We ran r2SCAN on interstitial H in amorphous In-Hf-O with an In/Hf atomic ratio of 5/1 (H bound to a pair of In atoms at distances of 2.01 and 2.03 Å, q = -1, no O closer to H than the one at 2.41 Å) (remark: a learned potential made the glass; this method's wavenumbers just missed their lab check) and found that its highest H vibrational frequency in the harmonic approximation is 1174 cm-1 and its Bader net charge on hydrogen is -0.52 e. We ran HSE06 on V_O–H complex near the a-HfO2/a-Al2O3 interface (d_int = 0.9 Å (in a-HfO2, from interface #1)) (remark: one site in one model; a metastable level; its depth differs with its charge; this method missed its lab check) and found that its (0/-1) charge transition level above the VBM of amorphous HfO2 is 4.11 eV. When B on In's site next to interstitial H in zinc-blende InP (F-43m) (charge -1, C3v symmetry, local vibrational mode: the highest of 7 found about its light atoms, mainly a stretch of B-H) is calculated with r2SCAN (remark: the defect has a further local mode, which wasn't calculated), the anharmonic fundamental frequency in the independent-mode approximation is 2284 cm-1, the first-overtone band position including anharmonicity is 4449 cm-1, the anharmonic v = 0 → 1 transition wavenumber on deuteration (H → D) is 1702 cm-1, the anharmonic isotopic frequency ratio ν_H/νD is 1.342 and the relative frequency shift due to anharmonicity Δν_anh/ν_harm is -5.0 %. We ran HSE06 on r²SCAN geometries on a Ga atom (bonded to 4 O; 3.89 Å from the defect) at interstitial H (charge +1; as a hydroxyl; nearest metals Ga at 2.3 Å, Zn at 2.4 Å, Ga at 2.4 Å, Ga at 2.6 Å and Zn at 2.7 Å) in amorphous Ga-Zn oxide (Ga:Zn = 1:2) (remark: such values missed their lab check; a learned potential made the glass) and found that its ⁷¹Ga NMR quadrupolar coupling parameter C_Q is 15.7 MHz. When hydrolysis of the Si–O bond in the SiO2 cluster model Si(OSiH3)(OH)2-OH by H2O in aqueous solution (pure water, 3 explicit water molecules added, via the associative pathway) is calculated with LC-ωPBE-D3(BJ)/SMD//B3LYP-D4 (remark: this method missed its lab check), the ΔG‡(25 °C, largest rise from reactants or any earlier minimum) is 83.9 kJ/mol and the base-10 logarithm of the per-bond Eyring rate (s⁻¹) in neat water at 25 °C is -1.9. We ran r²SCAN ΔSCF on r²SCAN+rVV10 geometries on an F atom (in C2F3O2; bonded to C; one of 3 alike) of reacted CF3COOH (split into C2F3O2 (on Hf) and H (on O)) on clean m-HfO2(-111) (adsorbed at a surface density of 0.76 × 10¹⁴ per cm²) (remark: its lab check passed, but had no case like this; other products may be lower) and found that its F 1s binding energy (referenced to the vacuum level of the adsorbate-free surface, calibrated to one measured line) is 693.21 eV. We ran r2SCAN on zirconium dioxide (Pca2_1) (polar orthorhombic, axes b < c < a, shear on the (110) plane along [001], other stress components relaxed) and found that its shear-induced dilatation at 1.4% shear strain is 0.0 %, its shear-induced dilatation at 3.5% shear strain is 0.1 %, its shear-induced dilatation at 5.2% shear strain is 0.3 %, its shear-induced dilatation at 6.1% shear strain is 0.4 %, its shear-induced dilatation at 7% shear strain is 0.5 % and its shear-induced dilatation at 7.9% shear strain is 0.8 %. We ran r2SCAN on the F interstitial in Aurivillius-phase strontium bismuth tantalate (Cmc2_1) and found that its distance between F and its nearest neighbor Ta in the -1 charge state is 2.11 angstrom. We ran r2SCAN on Zr at the Σ13 (510)[001] symmetric tilt grain boundary in fcc Cu (one solute atom per 0.98 nm²) (remark: this method missed its lab check) and found that its energy change on moving the solute from a substitutional site in bulk Cu to the most stable segregation site is -1.86 eV. When the band of the Mo-Cl stretch of Cl bonded to Mo (one mode per cell) at the reacting site after the step O-MoCl4* + AlEt3 → O-MoEtCl3* + AlEt2Cl (earlier: MoCl5 binds at O-H and loses Cl as HCl) on α-cristobalite SiO2(101) with 4.9 single silanols per nm² (1.6 nm² cell) is calculated with rev-vdW-DF2 (remark: not checked against measurements; the product may have lower forms; less sure, as it couples to atoms that were held), the IIR per cell (E ⊥ surface) is 12 km/mol. We ran rev-vdW-DF2 on CH2CHCHCH2-precovered Mo(110) (1.8 CH2CHCHCH2 per nm²) with adsorbed NH2 (supercell area of 1.12 nm²) (remark: the layer has a lower arrangement that the search missed) and found that its smallest bond length between N of the adsorbate and Mo of the surface is 2.18 angstrom and its N-H bond length of the adsorbed species is 1.03 angstrom. We ran r²SCAN on HSE06 geometries on Cl on O's site next to Si on Al's site in α-Al2O3 (R-3c) (charge +1, spin 1/2, about C1 symmetry, nucleus: O with 3 Al at 1.81 to 1.92 Å, 2.46 Å from the atom with the most spin) (remark: this charge is never the stable one) and found that its ¹⁷O quadrupolar coupling constant CQ is 2.72 MHz and its integrated spin magnetization in the atom's Voronoi volume is 0.062 electrons. When Zn replacing Ga neighboring Cd replacing Ga in gallium nitride (N↑ − N↓ equivalent to 2 μB at q = 0 and 1 μB at q = -1) is calculated with r2SCAN (remark: depends on the cell's size), the mass-weighted atomic displacement between the relaxed 0 and -1 charge states is 0.43 amu^½ Å and the largest shift in atomic position between the relaxed 0 and -1 charge states is 0.02 angstrom. When a free-standing (101) film of 6 cation layers cut from tetragonal (P42/nmc) ZrO2 (indexed on a 3.6 × 3.6 × 5.2 Å cell, bare, doped with 1 Be for Zr and 1 O vacancy per 45 Å² cell, dopants in the second cation layer) is calculated with r²SCAN+rVV10 (remark: not checked against measurements; the doped film is only metastable), the avg. effective CN of Be is 4.0, the average Be bond length is 1.687 angstrom, the average atoms-in-molecules (AIM) charge on beryllium is 1.74 e, the minimum Be–oxygen vacancy separation is 3.82 angstrom and the average bond vector change in regions remote from the dopants is 0.04 angstrom. We ran PBEsol on an ordered alloy with Os on 1 of 16 Ru sites in Ru (P63/mmc) (neutral Ru15Os cell of symmetry P-6m2, in tension along [0001], other stresses relaxed) (remark: not checked against measurements; earlier instabilities weren't tested; the pure host has one before its peak; too small to tell from the k-mesh's error) and found that its Δσ_ideal/σ_ideal(pure host) is -1.5 %. When a regular Al-O bond in the near-interface region of Al2O3 on the (001) surface of Si (1.8 Å into the amorphous Al2O3 from interface 1, the upper (001) face of Si against Al2O3, total charge 0, reaction: Al-O + H2O → Al-OH + H-O) is calculated with HISS (remark: one path at one site in one model; an end point may not be fully relaxed; the path dips below its start; not checked against measurements), the reaction energy is -0.57 eV. We ran PBEsol on a single Ir atom adsorbed at a close-packed step of Pt(100) (remark: the same calculation in r2SCAN+rVV10 missed its lab check on barriers; the adatom is metastable, as it's lower once it enters or rearranges the surface; functionals disagree on its spin) and found that its migration barrier on the upper terrace, by hopping is 1.442 eV, its step-edge diffusion barrier (hopping along the step's foot) is 1.013 eV, its activation energy for hopping down over the step edge, starting at the upper edge is 1.599 eV, its Ehrlich–Schwöbel barrier via hopping (saddle-point energy at the step minus that on the terrace) is 0.102 eV, its energy barrier for an adatom at the upper step edge to descend by exchange with a step-edge atom is 0.589 eV and its Ehrlich-Schwoebel (ES) barrier, exchange mechanism, as descent saddle minus terrace saddle is -0.908 eV. We ran RPBE on rescaled r²SCAN geometries on a freestanding 1.16 nm thick membrane with (101) surface orientation, made of Al3Hf (I4/mmm) (D0₂₂ structure, 13 atomic layers, Al-terminated on both faces with the cut 0.90 Å above the next Al layer) (remark: partly reconstructed from the ideal cut) and found that its DOS at EF is 0.273 states/(eV atom). When the reaction CH3CH2I* → C2H5* + I* on Rh(111) precovered with 1.9 acac per nm² (1.57 nm² cell, acac: acetylacetonate) is calculated with harmonic transition-state theory on RPBE//rev-vdW-DF2 (remark: any barrier to entering the layer is left out), the log10(reaction probability per collision from the gas) at 300 °C, site blocking by the layer ignored is -11.2. We ran r²SCAN-D4//ωB97X-D3(BJ) on the gas-phase silylation Ti(CH3)2Cp2 + SiH4 → Ti(SiH3)(CH3)2Cp + CpH (remark: not checked against measurements) and found that its heat of reaction ΔH at 298 K is 165.7 kJ/mol. When the chlorine-on-oxygen substitutional defect in amorphous indium-gallium-zinc oxide (In:Ga:Zn molar ratio of 1:3:2) (where the host O had one 1.82 Å bond to Ga and three bonds to Zn of 1.99, 2.00 and 2.02 Å) is calculated with DD-PBE0 (remark: a learned potential made the glass; not checked against measurements; one site in one model), the Fermi level, counted upwards from the conduction band minimum, at which the ion takes two electrons and parts into a neutral O vacancy and a distant ion (charge +1) is -0.54 eV. When the gas-phase protolysis IrCl(CO)3 + (CH3)2NNH2 → Ir(CH3N(CH3)NH)(CO)3 + HCl is calculated with ωB97X-D3(BJ), the length of the reacting Ir–Cl bond in the first reactant is 2.33 angstrom, the Ir-Cl Mayer BO (reacting bond, reactant 1) is 0.75, the Hirshfeld stockholder charge of the first reactant's iridium atom is 0.00 e, the length of the hydrogen–nitrogen bond that reacts in the second reactant is 1.01 angstrom and the Mayer bond order of the reacting H-N bond in the second reactant is 0.99. We ran rev-vdW-DF2 on the reaction Ru(dmbd)(CO)3* → Ru(dmbd)(CO)2* + CO* on Al-terminated RuAl(100) precovered with 6.2 CH3 per nm² (1.61 nm² cell, dmbd: 2,3-dimethylbutadiene) (remark: the barrier may be too high, as the path starts above the reactants' lowest state; a lower path may have been missed; DFT didn't follow the whole path) and found that its breaking Ru-C bond distance at the TS is 2.07 angstrom, its transition-state imaginary-mode wavenumber with immobile slab atoms, sign dropped is 40 cm-1, its net Bader charge of the adsorbate at the transition state is -1.26 e and its zero-point energy contribution to the forward activation barrier is -0.06 eV. We ran r²SCAN on r²SCAN+rVV10 geometries on the reaction Si-O + H2S → Si-SH + H-O of one molecule with one Si-O bond in porous OSG (SiCOH) network of composition Si27C18O45H54 with three Si atoms for every two methyl groups (one site chosen for a low-lying TS, d(Si–O) = 1.61 Å, ∠Si–O–Si = 146°, 4 O on the attacked Si, 2 Si on the leaving O) (remark: not checked against measurements; the glass is a bond-switching model) and found that its energy of the pre-reaction complex relative to the gas-phase molecule and the bare glass is -0.18 eV.